| Crystal | Space group | Functional | Calculated smallest direct gap [eV] | lab value |
|---|---|---|---|---|
| SrAl$_{2}$As$_{2}$ | P6$_{3}$/mmc | r²SCAN+D3(BJ) | 1.211 | - |
| Li5NCl2 | R-3m | rVV10 | 2.037 | - |
| ordered GaP$_{0.2}$As$_{0.8}$ | I$\bar{4}$m2 | mTASK | 1.833 | GaP0.2As0.8 (alloy, F-43m): band gap 1.67 eV (polycrystal, 1e+17 carriers per cm³, 300 K, direct, electroreflectance) |
| AgPbInS3 | Cm | PBEsol | 1.464 | - |